Compound & Space group & Theory & Result \\
\hline
thallium(I) difluorophosphate (TlPO2F2) & Cmcm & r2SCAN+rVV10 & hole mass along the a-axis 0.88 mₑ; effective hole mass parallel to b 14 mₑ; hole effective mass along the c axis 14 mₑ \\
Rb2CuPS4 & Fddd & r2SCAN+rVV10 & hole mass along the a-axis 1.4 mₑ; hole effective mass along the c axis 1.8 mₑ; effective hole mass parallel to b 6.0 mₑ \\
InCl5 & P2/m & r2SCAN+rVV10 & hole eff. mass (20° from a) 6.2 mₑ; hole effective mass at 20 degrees from the direction perpendicular to the ab plane 13 mₑ; effective hole mass parallel to b 44 mₑ \\
VNiO3 & P-1 & r2SCAN+U & hole effective mass at 22° from the a* axis 5.0 mₑ; hole mass 31° off the (010) normal 10 mₑ \\
AuSBr & P21/c & r2SCAN+rVV10 & hole effective mass at 14 degrees from the direction perpendicular to the ab plane 1.3 mₑ; effective hole mass parallel to b 1.4 mₑ; hole eff. mass (14° from a) 2.7 mₑ \\
MgK2SiO4 & Pca21 & DFT-r2SCAN & hole effective mass along the c axis 8.2 mₑ; hole mass along the a-axis 8.3 mₑ; effective hole mass parallel to b 36 mₑ \\
alluaudite-like NaCo3H2As3O12 & - & r2SCAN+U & effective mass of holes at an angle of 3° to [10−1] 10 mₑ; effective hole mass parallel to b 20 mₑ; hole effective mass at 26 degrees from the direction perpendicular to the ab plane 41 mₑ \\
GaNaCl2F2 & Cmcm & DFT-r2SCAN & hole effective mass along the c axis 0.77 mₑ; hole mass along the a-axis 16 mₑ; effective hole mass parallel to b 23 mₑ \\